Simulation summary

r2SCANh predicts that ordered Na0.5Li0.5O [P6_3/mmc] (remark: without LO-TO splitting) has a highest zone-center phonon of 908 cm⁻¹.
HSEsol predicts that ordered In0.25Al0.75Sb [P-43m] (remark: without LO-TO splitting) has a highest zone-center phonon of 333 cm⁻¹.